Calculated properties

SevenNet-0 (machine-learned potential) predicts that Rb2PdF3Br (Amm2) (remark: without LO-TO splitting) has an ω_max(Γ) of 506 cm-1.

DFT (r2SCAN) gives a neutral missing magnesium atom (v_Mg) (site 2 of 2) in SrMg6In6 (C2/m) (26-atom simulation cell) a mean outward NN displacement Δr around the defect of -0.084 Å and a maximum host-atom displacement of 0.170 Å.

SevenNet-0 (machine-learned potential) predicts that LaNi3PtGa6 (Amm2) has a bulk modulus K of 115 GPa.

hybrid DFT (HSE06) predicts that a (0 1 0)-oriented surface of Si2GeSn (Fmm2) (H-terminated 9.7 Å slab) has a VBM depth below vacuum of 4.74 eV.

hybrid DFT (HSE06) gives a (11-20)-oriented surface of ZrPd2O6 (P-31m) (t_film = 5.1 Å) a mean NN distance of 1.922 Å, an extent of the slab's atomic coordinates along the surface normal of 4.135 Å and a minimum atomic pair distance r_min of 1.902 Å.

PET-MAD-S 1.6 (machine-learned potential) gives P substituting for S (next to 1 Mo and 2 Re) in NbMo2ReS8 (Pmm2) (1 in 16) (remark: doubtful: it includes the strain energy of another functional's geometry) a substitution energy of 0.69 eV.

HISS predicts that the (100) surface of Hf2Ti2BiSb (I4mm) (5.9 Å film) has a computed band gap E_g of 0.00 eV.

r2SCAN+D3(BJ) predicts that the (11-20) surface of RbScTe2 (P63/mmc) (6.4 Å film) has an EA of 3.11 eV.

r2SCAN-L gives a neutral native gallium interstitial (Ga_i) in ZrGaSe (P4/nmm) (24-atom simulation cell) a near-Fermi-level density of states (DOS, window half-width ≈ 0.4 eV) of 0.262 states/eV per atom.

rVV10 predicts that selenium replacing bromine (Se_Br) (site 3 of 3) in Sc2H2ClBr3 (P3m1) (1/12 substitution) (remark: doubtful: the moment doesn't fit the electron count, so bands are partly filled on this k-mesh) has a total spin moment m_s of the cell of 0.863 Bohr magnetons and a largest on-site spin moment of 0.323 Bohr magnetons.

DD-r2SCANH gives Sc5InN6 (Pmmm) a computed largest eigenvalue gap in the neighborhood of the Fermi level of 1.541 eV and a computed electronic gap between occupied and empty levels of 1.541 eV.

TPSS predicts that a neutral Se-on-Te antisite (site 3 of 3) in Sr6SeTe5 (C2/m) (36-atom cell, from the pure elements) (remark: doubtful: it includes the strain energy of another functional's geometry) has a formation energy E_f of -0.59 eV.